crystal	symmetry	method	volume [Å^3/atom]
Co3Bi4O6F6	P1	PBE+U	15